Formula	Space group	Case	experiment	Method	Bulk modulus K [GPa]
AlBP2	P-4m2, tetragonal	-	-	GGA-PBEsol	116
gray tin (Sn)	-	biaxially strained by -1% in the (001) plane	unstrained Sn (α (diamond cubic), Fd-3m): bulk modulus = 42.6 GPa	GGA-PBEsol	44